{"compound": "GaAs (gallium arsenide)", "system": "sulfur dopant on an arsenic site, defect charge of +1", "method": "HSE06", "distance from S to Ga (the 4 nearest Ga) [Å]": 2.49, "stretching force constant between S and Ga (the 4 nearest Ga) [eV/Å²]": 2.0}